Computed values

lanthanum scandium aluminum oxide La₂ScAlO₆ in P2₁/c
functional: a fit to the RPA's screening (on r2SCAN's bands)
inverse range of the dielectric screening: 1.46 Å⁻¹